Q: What does SCAN give for boron replacing silicon (BSi) (site 2 of 2) in monoclinic SnSi2N4 (#11) (1 in 8) (remark: doubtful: it includes the strain energy of another functional's geometry)?
A: The substitution energy is 3.34 eV.